{"compound": "SiO₂ on pseudomorphic Si₀.₇₅Ge₀.₂₅(001) with the in-plane lattice constant of Si", "system": "Si dangling bond (backed by two Si and one Ge, a model of the Pb1 centre) near the interface, within Si₀.₇₅Ge₀.₂₅, 1.0 Å from interface no. 1", "method": "DFT-HSE06", "remark": "one site in one model; this method failed its lab check on Si and SiC", "vertical trap level above EV of Si₀.₇₅Ge₀.₂₅, charge state 0 → -1 [eV]": 1.08, "structural relaxation energy after vertical charging, q = 0 to q = -1 [eV]": 0.29, "vertical trap level above EV of Si₀.₇₅Ge₀.₂₅, charge state -1 → 0 [eV]": 0.33, "structural relaxation energy after vertical charging, q = -1 to q = 0 [eV]": 0.46, "mass-weighted structural difference between the equilibrium geometries in charge states 0 and -1 [amu^½ Å]": 3.1}